We ran r²SCAN on TaRhZn2 in Cmm2 and found that its volume is 14.8 Å³/atom.
We ran HSE12s+SOC on CaPdAuAl$_2$ in #42 and found that its volume is 19.7 Å³/atom.